[HSE06] In2Ga6As3Sb5 (Fmm2), neutral Sb interstitial, 32-atom cell: calculated E_LUMO − E_HOMO = 0.000 eV
[PBEsol] tetragonal K5PtAuO2 (P4/mmm), point defect S_O, with 12.5% sulfur: calculated E_LUMO − E_HOMO = 0.000 eV